| crystal | system | functional | remark | result |
|---|---|---|---|---|
| a regular C-C bond near the interface of SiO2 on the polar faces of 4H-SiC (model 4) | 1.1 Å into the 4H-SiC from interface 1, the Si face, (0001), of 4H-SiC against SiO2, total charge 0, reaction: C-C + H2O → C-OH + H-C | HSE06 + transition-state theory with a kT/h prefactor | one path at one site in one model; not checked against measurements | log₁₀ of the forward reaction rate (s⁻¹) including zero-point energy at 125 °C -29.2; log₁₀ of the forward reaction rate (s⁻¹) including zero-point energy at 400 °C -11.7; zero-point-corrected log10 of the reverse reaction rate in s⁻¹ at 125 °C -14.9; zero-point-corrected log10 of the reverse reaction rate in s⁻¹ at 400 °C -3.3 |
| Ge dangling bond bonded to two Si atoms and one Ge atom near the interface between SiO2 and fully relaxed Si0.25Ge0.75(001) | 1.4 Å into the Si0.25Ge0.75 from interface 1, total charge 0, reaction: Ge• + HCl → Ge-Cl + H | r²SCAN+rVV10 + transition-state theory with a kT/h prefactor | one path at one site in one model; the released atom ends up bonded, not free; not checked against measurements | log₁₀ of the forward reaction rate (s⁻¹) including zero-point energy at 125 °C 3.3; log₁₀ of the forward reaction rate (s⁻¹) including zero-point energy at 400 °C 7.4; zero-point-corrected log10 of the reverse reaction rate in s⁻¹ at 125 °C 0.7; zero-point-corrected log10 of the reverse reaction rate in s⁻¹ at 400 °C 5.9 |
| a Ge dangling bond (backed by two Si and one Ge) near the interface of SiO2 on relaxed Si0.5Ge0.5(001) | 0.5 Å into the Si0.5Ge0.5 from interface 2, total charge 0, reaction: Ge-H + HF → Ge-F + H2 | RPBE + transition-state theory with a kT/h prefactor | one path at one site in one model; not checked against measurements | log₁₀ of the forward reaction rate (s⁻¹) including zero-point energy at 125 °C -1.1; log₁₀ of the forward reaction rate (s⁻¹) including zero-point energy at 400 °C 4.8 |